According to r²SCAN+rVV10, the band of the O-H stretch of weakly hydrogen-bonded OH bonded to Si (2 modes per cell) at the reacting site after the step O-H* + HfCl4 → O-HfCl3* + HCl on (101) surface of α-cristobalite SiO₂ with 4.9 Q³ silanols/nm² (1.6 nm² cell) (remark: such values missed their lab check in r2SCAN+rVV10; the product may have lower forms; rough for a hydrogen-bonded group) has an anharmonic wavenumber (Morse estimate) of 3589 cm-1.